First-principles data

r2SCAN meta-GGA gives Mg$_2$PtAg (space group #123) (remark: doubtful) a density of states within about 0.2 eV of the Fermi level of 0.300 states/eV per atom. SevenNet-0 (machine-learned potential) gives In$_3$NPAs (space group #156) a bulk modulus of 60 GPa.